Formula & Space group & Case & Functional & Mean outward shift of the defect site's first shell of neighbours [Å] & Largest shift of a host atom [Å] \\
\hline
KMnO2 & Pnma & neutral O vacancy (5-fold site), 32-atom cell & GGA-PBEsol & 0.035 & 0.225 \\
hexagonal W3MoSe8 & P-6m2 & neutral vacant Se site (site 1 of 4), cell size N_atoms = 36 & rev-vdW-DF2 & -0.086 & 0.095 \\